Calculated properties

[HSEsol] Mg8Sn7CAs16 in I-4: formation energy per atom = -0.3 eV per atom
[DFT (r2SCAN)] Na2O in Fm-3m: formation energy per atom = -1.4 eV per atom; vs experiment: formation enthalpy -414.22 kJ/mol, or -1.431 eV/atom (298.15 K)
[DFT (r2SCAN)] Ta16W11Os5 in Im-3m: formation energy per atom = -0.3 eV per atom
[hybrid DFT (HSE06)] Sr2MgUO6 in P2_1/c: formation energy per atom = -3.2 eV per atom